DFT results

Al<sub>5</sub>PAs<sub>4</sub> in R3m was studied in GFN1-xTB (tight binding), where its cell volume per atom equals 21.6 Å³ per atom.
Within PBEsol, MnFe<sub>2</sub>Ni in C2/m ((001)-plane biaxial strain: +2%) (remark: doubtful) is found to have a D(E) averaged from about 0.2 eV below to about 0.2 eV above E<sub>F</sub> of 1.464 states/eV per atom, a Fermi-surface average of v<sub>F</sub> of 2.381 10⁵ m/s, a spin polarization near the Fermi level of -10.96 %, a max. atomic spin moment m<sub>s</sub> of 1.665 Bohr magnetons, an energy difference ΔE with respect to the unstrained lattice of 6.625 meV per atom and an average in-plane stress (σ<sub>xx</sub> + σ<sub>yy</sub>)/2 (tensile > 0) of 5.077 GPa.
L10 MnPd in P4/mmm (under +5.4% shear between [100] and [001]) was studied in LAK (remark: doubtful: the run may have ended in a false, metastable or unconverged electronic or spin state), where its D(E) averaged from about 0.4 eV below to about 0.4 eV above E<sub>F</sub> equals 0.320 states/eV per atom.
beta-cristobalite silicon(IV) oxide in I-42d ((001)-plane biaxial strain: +0.5%) was studied in LDA, where its theoretical band gap E<sub>g</sub> equals 5.80 eV. Measurements on unstrained SiO2 (phase not stated) find a band gap of 9.0 eV (300 K).